First-principles data

## Bi₂SnZn [R3m], +4.5% shear strain between [11-20] and [0001]
PET-MAD-S 1.6 (machine-learned potential) results
E_strain: 2.811 meV/atom
shear stress: 0.580 GPa

## Cs6OCl4 [R-3c], +2% biaxial strain in the (0001) plane
PET-OMat-S+D3(BJ) (machine-learned potential) results
E_strain: 2.195 meV/atom
average in-plane stress (tensile positive): 0.428 GPa

## Nb₃TaAs₂P₂ [Cm], +1% biaxial strain in the (001) plane
PET-OMat-S (machine-learned potential) results
E_strain: 2.896 meV/atom
average in-plane stress (tensile positive): 2.643 GPa

## Ni₇Co₂Mn₃ [P2/m], -1.6% biaxial strain in the (001) plane
MEAM (force field) results
E_strain: 5.533 meV/atom
average in-plane stress (tensile positive): -4.967 GPa

## β-Sn₃N₄, -1.5% uniaxial strain along [11-20]
MACE-MPA-0 (machine-learned potential) results
E_strain: 1.342 meV/atom
axial stress under uniaxial loading (tensile positive): -1.686 GPa

## cinnabar (HgS), -2.25% biaxial strain in the (10-10) plane, other dimensions held
PET-MAD-S 1.6+D3(BJ) (machine-learned potential) results
E_strain: 5.834 meV/atom
average in-plane stress (tensile positive): -1.909 GPa

## Ti₃ZnLa₂O₁₀ [I4̄m2], +0.5% biaxial strain in the (001) plane
DFT-PBE results
E_strain: 0.422 meV/atom
average in-plane stress (tensile positive): 1.150 GPa

## wolframite-type TaScO₄, -1.5% uniaxial strain along [100]
DFT-PBE results
E_strain: 1.395 meV/atom
axial stress under uniaxial loading (tensile positive): -2.288 GPa

## SnSiO₄ [Cmmm], +2.4% biaxial strain in the (001) plane
r2SCAN+D3(BJ) results
E_strain: 14.52 meV/atom
average in-plane stress (tensile positive): 10.01 GPa

## spinel Ti₂MnO₄, +1% uniaxial strain along [001]
PET-OMat-S (machine-learned potential) results
E_strain: 0.100 meV/atom
axial stress under uniaxial loading (tensile positive): 0.247 GPa

## TaAlSr₂O₆ [C2/m], +3% uniaxial strain along [010]
PET-OMat-S (machine-learned potential) results
E_strain: 8.473 meV/atom
axial stress under uniaxial loading (tensile positive): 7.402 GPa

## Al₂IrTa [I4̄m2], +1.2% uniaxial strain along [110]
MACE-MPA-0 (machine-learned potential) results
E_strain: 1.362 meV/atom
axial stress under uniaxial loading (tensile positive): 2.323 GPa

## CsGeI₂Br [Pmmm], -0.8% biaxial strain in the (001) plane
SevenNet-0 (machine-learned potential) results
E_strain: 0.539 meV/atom
average in-plane stress (tensile positive): -0.273 GPa

## Hf₃S₄Se₂ [P3̄m1], +1.5% shear strain between [0001] and [1-100]
rev-vdW-DF2 results
E_strain: 0.185 meV/atom
shear stress: 0.178 GPa

## GaIn₅Sb₆ [C2/m], +1.2% shear strain between [010] and [001]
PET-OMat-S (machine-learned potential) results
E_strain: 0.057 meV/atom
shear stress: 0.029 GPa

## Ti₃ZrO₈ [C2/m], -2% biaxial strain in the (001) plane
PET-MAD-S 1.6 (machine-learned potential) results
E_strain: 8.664 meV/atom
average in-plane stress (tensile positive): -6.298 GPa

## NiCo₃Fe₄ [P4/mmm], +1% uniaxial strain along [110]
MACE-MPA-0 (machine-learned potential) results
E_strain: 0.429 meV/atom
axial stress under uniaxial loading (tensile positive): 1.161 GPa

## Al₁₀Co₃PtRh [Pm], +2.25% biaxial strain in the (001) plane
PET-OMAD-S (machine-learned potential) results
E_strain: 10.94 meV/atom
average in-plane stress (tensile positive): 4.799 GPa

## ZnSiN₂ [P3m1], +1.5% biaxial strain in the (0001) plane
vdW-DF-cx results
E_strain: 5.295 meV/atom
average in-plane stress (tensile positive): 5.323 GPa

## Ni₄HfCaSi₄ [C2/m], +1% uniaxial strain along [100]
PET-OMat-S (machine-learned potential) results
E_strain: 0.675 meV/atom
axial stress under uniaxial loading (tensile positive): 1.518 GPa

## In₂O₃ [C2/m], +2% biaxial strain in the (100) plane
DFT (r2SCAN) results
E_strain: 7.945 meV/atom
average in-plane stress (tensile positive): 4.841 GPa

## Sn₄S₂SeTe [Pm], -1.5% biaxial strain in the (001) plane, other dimensions held
rev-vdW-DF2 results
E_strain: 3.600 meV/atom
average in-plane stress (tensile positive): -1.387 GPa

## Al₃GaN₄ [Cm], +1.2% biaxial strain in the (001) plane
PET-OMat-S+D3(BJ) (machine-learned potential) results
E_strain: 3.661 meV/atom
average in-plane stress (tensile positive): 4.489 GPa

## ferruccite (NaBF4) [Cmcm], +2% biaxial strain in the (001) plane, other dimensions held
DFT (LDA) results
E_strain: 2.747 meV/atom
average in-plane stress (tensile positive): 1.916 GPa

## Cd3Hg3S5Se [P3m1], -2% biaxial strain in the (0001) plane
DFT (r2SCAN) results
E_strain: 6.344 meV/atom
average in-plane stress (tensile positive): -1.833 GPa

## InGaS2, sheet, +1% biaxial strain in its plane
DFT-PBEsol results
E_strain: 1.445 meV/atom
average in-plane stress (tensile positive): 0.881 N/m

## Ge3Si5 [Pmm2], +3% biaxial strain in the (001) plane
AM05 results
remark: doubtful
E_strain: 16.93 meV/atom

## PdPTe [Cm], +2% uniaxial strain along [100], other dimensions held
MACE-MPA-0 (machine-learned potential) results
remark: doubtful: it relaxed to a cell whose proportions differ from the given one's by over 8%
E_strain: 2.059 meV/atom
axial stress under uniaxial loading (tensile positive): 1.444 GPa

## In2AlSb3 [I-4m2], +1% biaxial strain in the (001) plane
DFT-PBEsol results
E_strain: 1.288 meV/atom
average in-plane stress (tensile positive): 0.626 GPa

## Sn₂CuAg₅ [P2₁/m], -1.2% uniaxial strain along [001]
PET-OMat-S (machine-learned potential) results
E_strain: 0.236 meV/atom
axial stress under uniaxial loading (tensile positive): -0.371 GPa

## tetragonal PbTiO3 [P4mm], -3.6% biaxial strain in the (110) plane
DFT (LDA) results
remark: doubtful: it includes the strain energy of another functional's geometry
E_strain: -12.90 meV/atom

## Ba2SrTi3O9 [Cmmm], +1% biaxial strain in the (001) plane
MACE-MPA-0 (machine-learned potential) results
E_strain: 2.475 meV/atom
average in-plane stress (tensile positive): 3.030 GPa